Simulation summary

Task: estimate the r2SCAN result for GdCuOSe (P4/nmm).
Answer: average self-force constant of Gd 192 N/m, average self-force constant of Cu 37 N/m, average self-force constant of O 175 N/m and average self-force constant of Se 101 N/m

Q: What does HSE06 + spin-orbit coupling give for holes in the valence band of Ca2AgSi3 (Fmmm)?
A: The S (600 K, doping 1e+18 cm⁻³) is -6 μV/K, the S (600 K, doping 1e+19 cm⁻³) is -6 μV/K, the S (600 K, doping 1e+20 cm⁻³) is -6 μV/K and the S (600 K, doping 1e+21 cm⁻³) is -4 μV/K.

Task: estimate the r2SCAN + spin-orbit coupling result for KInTe2 (I4/mcm) (remark: The undoped crystal's own electrons and holes change the coefficient by 10 μV/K or more up to 10¹⁸ per cm³ at 900 K, and the second set's often at heavier doping and lower temperature too. Those values hang on the gap, and on giving electrons and holes the same relaxation time. r2SCAN usually makes a gap too narrow. HSE06 gives these bands a gap of 1.58 eV).
Answer: thermopower of the undoped material at 900 K assuming DOS-proportional scattering -653 μV/K

Task: estimate the r2SCAN result for Ba2Ta2O7 (Cmcm) (absolute temperature 600 K).
Answer: third-order anharmonic force in classically sampled thermal configurations as a percent of the harmonic force 21, 4ph percentage of the scattering rate of heat-carrying modes 13 and 100 × κC/(κP + κC) 33